Calculated properties

- the gas-phase abstraction SnCl2 + H → SnCl + HCl: transition-state theory with Eckart tunneling on PBE0-D3(BJ)//ωB97X-D3(BJ) (remark: overstated, as the saddle lies below the reactants) log10 rate constant (cm3 molecule-1 s-1, 100 °C, high-P limit) -8.8, log10 rate constant (cm3 molecule-1 s-1, 200 °C, high-P limit) -9.0, log10 rate constant (cm3 molecule-1 s-1, 300 °C, high-P limit) -9.1, log10 rate constant (cm3 molecule-1 s-1, 400 °C, high-P limit) -9.3
- amorphous mixed oxide of indium, gallium and zinc in the atomic proportions 4:1:1, O atom (neighbours Ga at 1.82 Å (which has 4 O), In at 2.06 Å (4 O), In at 2.08 Å (6 O)), quenched, defect-free, sample ID 2, 1 eV broadening applied, energy calibrant: measured ZnO peak: r2SCAN with half a core hole (remark: such values missed their lab check; a learned potential made the glass) O K-edge onset energy (σ = 0.25 Mb) 532.16 eV, absorption-weighted mean photon energy ⟨E⟩ at the O K edge from 528 to 548 eV 538.89 eV, energy position of peak 1 of 3 in the O K-edge X-ray absorption near-edge structure 536.4 eV, energy position of oxygen K-edge XANES peak 2 of 3 538.2 eV, energy of the 3rd of 3 peaks in the O K-edge XAS spectrum 544.5 eV
- Rh2Si [No. 62], off-center O on Rh's site, Rh 4c site with nearest-neighbor Si at 2.39 Å: r2SCAN meta-GGA (remark: not checked against measurements) formation energy relative to the most stable O site in the extreme Rh-rich limit, where a native defect has zero formation energy 1.01 eV, formation energy relative to the most stable O site in the extreme Si-rich limit, where a native defect has zero formation energy 0.00 eV, formation energy relative to the most stable O site, at the midpoint of the chemical potential range 0.00 eV
- Hf0.5Zr0.5O2:(La,F) in the polar Pca2₁ phase, 3.12% cation-site La and 1.56% anion-site F, stress-free, Zr16Hf15LaO63F SQS supercell, one configuration: r2SCAN+rVV10 mean static dielectric constant at fixed strain 23.4, static dielectric constant along the long a axis at fixed strain 20.3, static relative permittivity εr along the b axis at constant strain 25.1, clamped static relative permittivity along the polar axis c 24.6
- MgO [Fm-3m], C on O's site, charge +3, spin 1/2, about Cs symmetry, nucleus: O with 6 Mg at 1.99 to 2.15 Å, 3.94 Å from the atom with the most spin, mean of 2 alike: DD-PBE0 on HSE06 geometries (remark: this charge is never the stable one) isotropic part of the ¹⁷O hyperfine tensor -0.84 MHz, electron–nuclear dipolar coupling constant T for ¹⁷O (A∥ = A_iso + 2T) -0.42 MHz, oxygen-17 quadrupole coupling constant (QCC) -0.42 MHz, ∫(ρ↑ − ρ↓) dV over the atom's Voronoi cell 0.002 electrons
- a-SiO2 with a surface OH coverage of 4.1 per nm², reaction [C4H10O2Si]H* + Ru(EtCp)2 → [C4H10O2Si]Ru(EtCp)* + EtCpH (Ru(EtCp)2 = bis(ethylcyclopentadienyl)ruthenium) at a full inhibitor layer of butyltrihydroxysilane (bound by Si(nBu)(OH)3 + H* → SiC4H11O2* + H2O; 2.8 per nm²), less one molecule per cell,, 1.45 nm² surface unit cell: r2SCAN+rVV10 (remark: not checked against measurements; an unconfirmed saddle; one patch of a glass that a learned potential made; the slab has a lower form) transition-state level, with the zero of energy at the separated reactants 1.04 eV, activation barrier relative to the adsorbed state 2.08 eV
- gas-phase reaction Mo(CO)5 + SiH3NHSiH3 → MoH(N(SiH3)2)(CO)5, second reactant: a molecular model of an imide bridge; surface modeled: silicon nitride: ωB97X-D3(BJ) (remark: the product's new H bridges the metal and a ligand's carbon) ΔSr(T = 298 K, P = 1 bar) -189.0 J/(mol K), change in zero-point energy on reaction -3.9 kJ mol⁻¹
- one Hf atom on a suspended graphene membrane with two adjacent carbon atoms missing: HSE06+rVV10 on r2SCAN+rVV10 geometries (remark: not checked against measurements; leaving the opening costs more) through-plane migration barrier across the sheet from the landing site 2.11 eV
- amorphous Ga-Zn oxide (Ga:Zn = 1:2), Ga atom (neighbours O at 1.81, 1.83, 1.86 and 1.91 Å; nearest metal Zn at 2.91 Å; 3.21 Å from the defect) at interstitial H (charge 0; as H on metal; nearest metals Zn at 1.7 Å, Zn at 1.9 Å, Zn at 2.9 Å, Zn at 3.0 Å and Ga at 3.1 Å): HSE06 on r2SCAN geometries (remark: a learned potential made the glass; this form is never the stable one in HSE06) s-orbital spin population in the atom's PAW sphere -0.002 electrons, spin-up minus spin-down p occupancy of the atom's PAW sphere -0.002 electrons, atomic d spin population ρd within the PAW radius 0.002 electrons
- ordered Hf0.5Zr0.5O2 [No. 7], aluminum substitutional on hafnium adjacent to a fluorine substitutional on oxygen, ordered alloy, lowest-energy configuration for each charge state: HSE06 hybrid DFT (remark: not checked against measurements) minimum principal component of the elastic dipole tensor for q = 0 (positive = expansive) -6.9 eV, median of the three elastic dipole tensor eigenvalues for the defect with charge 0 (positive when the crystal tends to expand) -3.4 eV, maximum eigenvalue of the elastic dipole tensor Pij for q = 0 (positive = expansive) 2.9 eV
- beta-trisilicon tetranitride, selenium substitutional on nitrogen, on N bonded to 3 Si at 1.74 Å on average, magnetization 0 μB per cell at charge +1 and 1 μB per cell at charge 0, not the lowest-energy form at charge 0: HISS (remark: one charge is never the lowest (negative U); from an extrapolated curve; such barriers missed their lab check, and real ones can be far lower) classical barrier to electron trapping by the defect in charge state +1, from configuration-coordinate curves 0.00 eV, electron capture barrier from Marcus theory (initial charge state +1) 0.01 eV, ΔEb for h⁺ capture (Marcus), initial charge state 0 1.89 eV
- solid Zn(C10H23B2N2)2 (C10H23B2N2 has SMILES CB1[C-](C)B(C)N(C(C)C)N1C(C)C), ordered representation of a disordered molecular crystal, in space group P-1, primitive cell containing 3 formula units: rev-vdW-DF2 (remark: this method missed its lab check on differences between like compounds; this functional's sublimation energies depend on the pseudopotentials) E_sub (no ZPE or thermal corrections) 146.7 kJ mol⁻¹, enthalpy of sublimation at 298 K, estimated as the static sublimation energy minus 2RT 141.7 kJ mol⁻¹, E(unrelaxed isolated molecule) − E(crystal per molecule) 155.3 kJ mol⁻¹, monomer relaxation energy E(optimized) − E(crystal geometry) -8.6 kJ mol⁻¹
- aqueous equilibrium [Cr(H2O)6]³⁺ + C2H4O7P2⁴⁻ ⇌ [Cr(C2H4O7P2)(H2O)4]⁻ + 2 H2O, ligand, in any protonation state: 1-hydroxyethane-1,1-diphosphonate: r2SCAN-D4/SMD//B3LYP-D4 with no outer waters (remark: the same calculation in ωB97M-V/SMD missed its lab check; the method's mean absolute error on like measurements is 8.8 log units) log10 of the complex formation constant at 25 °C 54.1
- attack by H2O2, with retention of its O–O bond, that ruptures the Sn–O bond of a Sn(OH)3-OSn(OH)3 cluster representing SnO2 in aqueous medium, with 3 extra explicit water molecules and 1 M etchant, route where the new group first attaches to the metal: ωB97M-V/C-PCM//B3LYP-D4 (remark: this method missed its lab check; includes the metal's uptake of water; the metal may hold too few waters; forms with a further bridge, which can be much lower, were left out) G_rel of the reactant complex (RC) at 25 °C, with the infinitely separated reactants set to zero -87.0 kJ mol⁻¹, first transition-state free energy referenced to the reactants at infinite separation (tin–oxygen bond formation, 25 °C) -41.4 kJ mol⁻¹, free-energy difference at 25 °C (first intermediate, with the bond intact and a non-water entering group attached to the metal, minus separated reactants) -81.7 kJ mol⁻¹, ΔG of TS2 vs. separated reactants (H transfer, 25 °C) -56.2 kJ mol⁻¹, free energy of intermediate 2, with the bond unbroken and a new non-aqua ligand on the metal centre, relative to the isolated reactants at 25 °C -82.1 kJ mol⁻¹, free energy of the third transition state (Sn-O bond breaking) with respect to the isolated reactants at 25 °C -33.0 kJ mol⁻¹
- Ca/Si co-substituted wurtzite GaN with cation-site fractions of 16.7% Ca and 16.7% Si, (0001) thin film under -2% biaxial strain, one quasirandom Ga32Ca8Si8N48 supercell: r2SCAN+rVV10 effective number of nearest neighbors of Ga 3.8, average bond length of Ga 1.930 angstrom, effective number of nearest neighbors of Ca 4.0, average bond length of Ca 2.238 angstrom, effective number of nearest neighbors of Si 3.8, average bond length of Si 1.762 angstrom
- dihafnium sulfide (Hf2S) [No. 194], cell and coordinates from the r²SCAN meta-GGA: r2SCAN+SOC + Boltzmann transport with a constant mean free path (remark: the same calculation in r2SCAN missed its lab check) single-band carrier concentration at 295 K from the absolute value of the mean RH 0.635 ×10²² cm⁻³, Hall mobility μH at 295 K per nanometer of mean free path 3.99 cm² V⁻¹ s⁻¹
- gas-phase reaction BCl3 + NH3 → BCl2(NH2) + HCl: CCSD(T)//PBE0-D3(BJ) (remark: not checked against measurements; the barrier from the reactants' complex may be much higher) enthalpy of activation at 298 K (one step, relative to separated reactants) 23.7 kJ mol⁻¹
- SiF2I adsorbed on Si-terminated NbSi2(10-12): rev-vdW-DF2 (remark: some starts fell apart, so it may be short-lived) nearest surface Nb distance from adsorbate Si 2.57 angstrom, nearest surface Si distance from adsorbate I 3.06 angstrom, nearest surface Nb distance from adsorbate I 3.11 angstrom, d_F–Si of the adsorbed species 1.62 angstrom, d_Si–I of the adsorbed species 2.72 angstrom
- baddeleyite-type hafnium(IV) oxide, carbon substitutional on oxygen adjacent to an interstitial hydrogen atom, at the O site with 3 Hf neighbors (average distance 2.08 Å), spin moment 1 μB in the +2 charge state and 0 μB in the +1 charge state: HISS (remark: it has rearranged away from the named sites; one charge is never the lowest (negative U); such values missed their lab check) E(q = +2, Req of q = +1) − E(q = +2, Req of q = +2) 1.24 eV, Huang–Rhys S of the final charge state +2 after a vertical transition at the geometry of charge state +1 29, ħω_eff, charge state q = +2, along the +2/+1 configuration coordinate 38 meV, E(q = +1, Req of q = +2) − E(q = +1, Req of q = +1) 1.21 eV, Huang–Rhys S of the final charge state +1 after a vertical transition at the geometry of charge state +2 29, ħω_eff, charge state q = +1, along the +2/+1 configuration coordinate 36 meV
- interstitial S at the asymmetric 52.2° grain boundary (3 -4 0)/(2 -11 10) (Σ75) in fcc Cu, site ranked 21 of 62 from the most stable by a learned potential, 1.04 solute atoms per nm²: RPBE (remark: not checked against measurements; the solute changed the boundary's structure) impurity segregation energy from the most stable site in the copper bulk (negative if the impurity is bound) -0.44 eV
- amorphous mixed oxide of indium, gallium and zinc in the atomic proportions 1:3:6, Zn atom (bonded to 4 O at 1.91 to 2.01 Å), undefected host, quenched structure no. 4: r2SCAN with semicore states (remark: such values missed their lab check; a learned potential made the glass) C_Q (e²qQ/h) of ⁶⁷Zn -18.2 MHz
- clean Si(001)-2x1, reaction SiH3CH3(g) → SiH2CH3* + H* (dissociative adsorption; SiH2CH3 goes to the Sb atom and H to the Si atom) at the two atoms of one dimer (bare Si and bare Sb), surface cell area 2.36 nm²: transition-state theory on r2SCAN+rVV10 (remark: this method missed its lab check on barriers) log10(k/s⁻¹) from the adsorbed state at 800 °C 9.1, log10(k/s⁻¹) from the adsorbed state at 1000 °C 9.6
- the reaction Mo((CH3)3CN)2(N(CH3)2)2* + H* → Mo((CH3)3CN)2(N(CH3)2)* + HN(CH3)2* on Mo/N-terminated β-Mo2N(001): rev-vdW-DF2 (remark: this method missed its lab check; the program warned about an electronic state; the saddle is only one stage's, and another may be higher; DFT didn't follow the whole path) activation energy relative to the separately adsorbed reactants 1.71 eV
- single Mn atom adsorbed on the bare Ta-terminated θ-TaN(0001) surface: r2SCAN+rVV10 (remark: this method missed its lab check on metal adatoms; the program warned about an electronic state; the slab's magnetism may be an artefact) Eb of the adatom relative to the free atom (negative = bound) -3.607 eV
- organosilicate glass (SiCOH) with two methyl groups to three Si (modelled as Si27C18O45H54), one Cl2 molecule, at one cell's lowest site, centred 2.41 Å from the nearest atom of the undisturbed glass, closest contact Cl to H 2.86 Å: r2SCAN on r2SCAN+rVV10 geometries (remark: not checked against measurements; the glass is a bond-switching model; for the intact gas, which may also react with the glass) gas insertion energy E_ins (w.r.t. the free gas, negative for binding) -0.06 eV
- substitutional Zr on the Mo site in freestanding 2H-MoSe2 monolayer: HSE06 hybrid DFT (remark: a lower bound, as the guest's own compounds aren't counted; not checked against measurements) neutral-state formation energy at Mo-rich chemical potentials, with hexagonal close-packed zirconium as the Zr source -0.61 eV, neutral-state formation energy at Se-rich chemical potentials, with hexagonal close-packed zirconium as the Zr source -2.92 eV
- out-diffusion of carbon at the (110) face of tungsten, 1.8 C/nm², most stable site at 2.15–4.3 Å depth → most stable site at depth ≤ 2.15 Å: BEEF-vdW + harmonic transition-state theory on rescaled rev-vdW-DF2 geometries and vibrations log10 of the rate coefficient in 1/s at 200 °C -5.0, log10 of the rate coefficient in 1/s at 300 °C -1.8, log10 of the rate coefficient in 1/s at 400 °C 0.4
- metal–ferroelectric–metal stack (P4mm PbTiO3 (001) film, TiN (001) electrodes, short-circuited), 16 cation planes thick, ending in TiO2 below and PbO above, rock-salt TiN strained to fit the film, abrupt single-domain model, polarized toward the top interface, at the interface that the polarization points away from: r2SCAN+rVV10 (remark: not checked against measurements; the electrode is strained by up to 8.1%) interplanar distance from the film's interfacial cation layer to the nearest electrode plane 2.43 angstrom, rumpling of the electrode's first atomic plane 0.32 angstrom, Bader charge summed over the near half of the electrode, per interface area 3.65 e/nm², mean O Bader charge (outermost O sites of the film) -1.23 e, z(outermost O) − z(outermost cations) in the film (z pointing outward) 0.39 angstrom
- clean Ru(0001), tetrakis(dimethylamido)hafnium adsorbed on a full inhibitor layer of diethyl sulfide (bound by Et2S → C2H5S* + C2H5*; 2.5 per nm²), 10 Pa gas pressure, 1.57 nm² cell: transition-state theory on r2SCAN+rVV10 (remark: not checked against measurements; with estimated vibrations) log10 of the equilibrium site occupancy (fraction of sites) by the intact molecule at 250 °C, neglecting reactions -7.5
- elemental tantalum (Ta) [No. 229], free-standing 0.48 nm thick (111) film, 5 ML thick: PBEsol on rescaled r2SCAN geometries (remark: not checked against measurements) per-atom excess energy E_exc vs. bulk (0 K) 1.403 eV per atom, energy relative to bulk, normalised to the nominal surface area (T = 0 K) 3.01 J m⁻²
- pair of neutral Al and Pt atoms in vacuum, lowest state found, classical two-body scattering using the repulsive portion of V(R), COM collision energy: scalar-relativistic CCSD(T) (remark: not checked against measurements) momentum transfer cross-section σmt at a collision energy of 100 eV 3.90 Å², momentum transfer cross-section σmt at a collision energy of 300 eV 2.43 Å²
- gas-phase ion-pair formation e⁻ + AlMe2(dmp) → AlMe2⁻ + dmp⁺ (rearranged) + e⁻, dmp: 3-dimethylaminopropyl: ωB97M-V//ωB97X-D3(BJ) (remark: not checked against measurements) thermodynamic threshold energy at 0 K 8.50 eV